Simulation summary

TaNb3Co2Si4 (C2) by optB86b-vdW => density of states within about 0.2 eV of the Fermi level 0.639 states/eV per atom
O6RbSbV2 (I-42m), at 6 GPa by r2SCAN => density of states within about 0.2 eV of the Fermi level 0.332 states/eV per atom, spin polarisation near the Fermi level 100 %, largest spin moment on one atom 1.083 μB
MoTa7 (Pmmm) by PBEsol => density of states within about 0.2 eV of the Fermi level 1.091 states/eV per atom
BiLu (Pm-3m) by rMS-RPBEl => density of states within about 0.2 eV of the Fermi level 0.865 states/eV per atom
HgV (P2_1/m) by WC => density of states within about 0.2 eV of the Fermi level 1.033 states/eV per atom, mean Fermi velocity 2.737 10⁵ m/s
MnPd8 (I4/mmm) by HSE06 => density of states within about 0.2 eV of the Fermi level 0.434 states/eV per atom, spin polarisation near the Fermi level -59.34 %, largest spin moment on one atom 4.437 μB
Co3Ir (C2/m) by r2SCAN (remark: doubtful) => density of states within about 0.2 eV of the Fermi level 0.879 states/eV per atom
InPd2Pr (Fm-3m) by r2SCAN (remark: doubtful: the run may have ended in a false, metastable or unconverged electronic or spin state) => density of states within about 0.2 eV of the Fermi level 3.055 states/eV per atom, mean Fermi velocity 1.155 10⁵ m/s, spin polarisation near the Fermi level 81.16 %, largest spin moment on one atom 1.899 μB
Ag3La4Rh (Pmm2) by r2SCAN => density of states within about 0.2 eV of the Fermi level 0.819 states/eV per atom
MnNi6Zn (P-6m2), -3.6% axial strain along [1-100] at fixed cross-section by OFR2 => density of states within about 0.2 eV of the Fermi level 0.854 states/eV per atom, spin polarisation near the Fermi level -42.01 %, largest spin moment on one atom 3.283 μB
In5N2PAs2 (Imm2) by PBEsol => density of states within about 0.2 eV of the Fermi level 0.040 states/eV per atom
Mn4Pt3 (R3), at 10 GPa by HSE06 (remark: not the ground state) => density of states within about 0.2 eV of the Fermi level 0.408 states/eV per atom, spin polarisation near the Fermi level -29.51 %, largest spin moment on one atom 4.269 μB
RuCuAl4 (P4/mmm), +2.25% biaxial strain in the (001) plane by MS2 => density of states within about 0.2 eV of the Fermi level 0.438 states/eV per atom
BCoCu2Mg (P4/mmm) by r2SCAN => density of states within about 0.2 eV of the Fermi level 0.556 states/eV per atom
CsCl-type PdTi, at 2.5 GPa by HSE06 => density of states within about 0.2 eV of the Fermi level 0.895 states/eV per atom, mean Fermi velocity 5.407 10⁵ m/s
AlNi6Te2 (I4mm), +3% uniaxial strain parallel to [001] by MS-PBEl => density of states within about 0.2 eV of the Fermi level 0.582 states/eV per atom
A15 SiV3 by MS-B86bl => density of states within about 0.2 eV of the Fermi level 1.496 states/eV per atom
AgAl3Pr (I4mm), under biaxial strain of -0.75% in the (100) plane by PBEsol+U => density of states within about 0.2 eV of the Fermi level 0.247 states/eV per atom, spin polarisation near the Fermi level -4.11 %, largest spin moment on one atom 1.926 μB
ordered Hg0.6Cd0.4Te (R-3m) by PBEsol (remark: doubtful: the k-mesh, or the interpolation on it, may be too coarse) => density of states within about 0.2 eV of the Fermi level 0.505 states/eV per atom
famatinite-type AsCu3Se4 by v2-sregTM => density of states within about 0.2 eV of the Fermi level 0.271 states/eV per atom
Ag3Cu2Ir2 (C2/m) by TM => density of states within about 0.2 eV of the Fermi level 0.934 states/eV per atom
Cr3Ge2V3 (Pmm2) by PBEsol => density of states within about 0.2 eV of the Fermi level 0.477 states/eV per atom
Cu2La3 (I4/mmm) by MS1 => density of states within about 0.2 eV of the Fermi level 0.980 states/eV per atom
HfTa2CrC3 (R3m) by PBEsol => density of states within about 0.2 eV of the Fermi level 0.679 states/eV per atom, spin polarisation near the Fermi level -0.83 %, largest spin moment on one atom 0.247 μB